Computed values

r²SCAN predicts that cubic dititanium carbide has a λ⟨ω²⟩ (r2SCAN) of 312 meV² and an ωln of 32.2 meV.
r²SCAN gives ZnBaOTe [R3m, rhombohedral] a net magnetization of 0.00 μB/atom.
r²SCAN gives Nb3ScC4 [C2/m, monoclinic] a formation enthalpy of -0.73 eV/atom.
r²SCAN gives GaSc3O6 [R-3, rhombohedral] an optical permittivity ε_opt of 4.18, a lowest zone-center optical phonon frequency of 149 1/cm and a highest Γ-point phonon frequency including LO–TO splitting of 726 1/cm.
r²SCAN gives the BiSc2S(10-14) surface [R-3m, rhombohedral] a surface formation energy of 0.45 J m⁻².
r²SCAN predicts that the 8H-zinc sulfide(21-30) surface has a surface formation energy of 0.62 J m⁻².
derived from AMSET without the carriers' screening of phonons (r2SCAN's bands fitted to HSE06's, with spin-orbit coupling), and from the phonons' Boltzmann equation (r2SCAN) predicts that stannite CdCu2SiTe4 has a peak p-type ZT at 600 K with the lattice thermal conductivity scaled from 300 K of 0.476.
Boltzmann equation in the hybrid HSE06, with Sr's mass set to 40.1 predicts that Ca2SrO3 [P-3m1, trigonal] (temperature: 300, mass of: Sr, mass: 40.1) has a relative coherence contribution to the lattice thermal conductivity at 300 K (BTE, HSE06, mass of one element modified) of 2.80 %, a Γ_4ph/Γ_total of heat-carrying modes (300 K, BTE, HSE06, modified mass for one element) of 10.9 %, a median mean free path for heat conduction at 300 K from the phonon Boltzmann equation with HSE06 and a modified mass for one element of 21.2 nm, a κL along a at 300 K (HSE06 BTE, one element's mass changed) of 13.33 W m-1 K-1, a BTE-calculated LTC along the b axis at 300 K using the HSE06 hybrid functional with one element assigned a different mass of 13.33 W m-1 K-1 and a c-axis lattice thermal conductivity κl at T = 300 K from Boltzmann transport with the HSE06 hybrid functional and a modified mass for one element of 15.17 W m-1 K-1.